Computed values

crystal	system	method	remark	integrated IR absorption intensity per cell, polarised along the surface normal [km/mol]
amorphous SiO2 with 4.1 OH per nm²	band of the bend of OH bonded to Si (mixed with the Si-O stretch of OH bonded to Si; umbrella of SiH3 bonded to O; the 2nd highest in wavenumber of 3 such; one mode per cell) at the reacting site after the step O-H* + SiH3(NiPr2) → O-SiH3* + HNiPr2, 1.5 nm² cell	GGA-PBEsol	not checked against measurements; one small patch, and a learned potential made the glass; the product may have lower forms	140